Calculated properties

| formula | case | theory | remark | log10[uptake rate on W(110) / uptake rate on SiO2] at 150 °C | log10[uptake rate on W(110) / uptake rate on SiO2] at 250 °C | log10[uptake rate on W(110) / uptake rate on SiO2] at 350 °C |
|---|---|---|---|---|---|---|
| clean tungsten (110) versus OH-terminated amorphous SiO2 (4.1 OH/nm²) | initial uptake of (cyclopentadienyl)tris(dimethylamido)hafnium after the inhibitor thiophene (100 Pa; a layer with a one-molecule gap in each cell wherever it stays), 10 Pa precursor partial pressure | transition-state theory on rev-vdW-DF2//r2SCAN+rVV10 (no better than guessing on published processes) | this method missed its lab check on sticking probabilities; first steps on ideal surfaces, not a film's selectivity; one patch of a glass that a learned potential made; the slab has a lower form; this approach missed its lab check on selectivity; uptake on W(110) is rough | -0.9 | -2.8 | -4.0 |